First-principles data

r2SCAN meta-GGA gives the ZrO₂/crystalline Mo₃Ni interface (remark: a learned potential made the glass; this method failed its lab check) a gate electrode EWF of 4.127 eV.
r2SCAN meta-GGA predicts that CdW on amorphous HfO2 (remark: a learned potential made the glass; this method failed a lab check: effective work function on HfO₂) has a gate electrode EWF of 3.794 eV.